{"formula": "Co6HfGe4", "sg": "P-6m2", "xc": "HSE06", "DOS within ~0.4 eV of EF [states/eV per atom]": 0.293}
{"formula": "Ti4Ru2NiAl9", "sg": "P4mm", "case": "+3% axial strain along [001] at fixed cross-section", "xc": "GGA-PBEsol", "DOS within ~0.4 eV of EF [states/eV per atom]": 0.708, "strain energy per atom [meV per atom]": 7.296, "tension-positive uniaxial stress [GPa]": 5.363}